PdAgSn2 in P-3m1, #164 by DFT (r2SCAN) => volume 22 Å³/atom